Simulation summary

| Crystal | System | Functional | Remark | ⁷¹Ga quadrupole coupling C_Q (eQV_zz/h) [MHz] |
|---|---|---|---|---|
| amorphous InGaZnO4 | Ga atom (bonded to 4 O; 3.63 Å from the defect) at interstitial H (charge +1; as a hydroxyl; nearest metals Ga at 2.6 Å, In at 2.6 Å, Zn at 2.6 Å, Zn at 2.9 Å and Ga at 3.2 Å) | LAK on r²SCAN geometries | such values missed their lab check; a learned potential made the glass; includes a lasting rearrangement of the glass | -11.7 |